First-principles data

transition-state theory on optB88-vdW//r²SCAN+rVV10 (no better than guessing on published processes) gives the initial uptake of PH3 with no inhibitor on bare Si(100), with buckled dimers (p(2×2)) versus amorphous Si2N2O with 1.7 NH2, 3.4 OH and 3.4 NH per nm² (precursor partial pressure 10 Pa) (remark: r2SCAN+rVV10 missed its lab check on sticking probabilities; first steps on ideal surfaces, not a film's selectivity; one patch of a glass that a learned potential made; the limits are for a further step that takes 1 s or no time; the slab has a lower form; this approach missed its lab check on selectivity; uptake on bare Si may be too low) a lower limit of log10 of the uptake rate on bare Si over that on Si2N2O (400 °C) of 13.4, a lower limit of log10 of the uptake rate on bare Si over that on Si2N2O (500 °C) of 10.0, a lower limit of log10 of the uptake rate on bare Si over that on Si2N2O (600 °C) of 7.4, a upper limit of log10 of the uptake rate on bare Si over that on Si2N2O (400 °C) of 18.1, a upper limit of log10 of the uptake rate on bare Si over that on Si2N2O (500 °C) of 16.7 and a upper limit of log10 of the uptake rate on bare Si over that on Si2N2O (600 °C) of 15.2.